trigonal Mg$_{4}$O$_{8}$SiSn in P3m1, #156
functional: r²SCAN
ΔE$_{f}$: -2.7 eV per atom

hexagonal AlInO$_{6}$Sc$_{2}$ in P$\bar{6}$m2, #187
functional: GGA-PBEsol
ΔE$_{f}$: -2.9 eV per atom

MnSiS3, sheet
functional: SevenNet-0 (machine-learned potential)
remark: doubtful: it includes the strain energy of another functional's geometry
ΔE$_{f}$: -0.4 eV per atom

tetragonal MgMnS$_{2}$ in P$\bar{4}$m2, #115
functional: r2SCAN+rVV10
ΔE$_{f}$: -1.4 eV per atom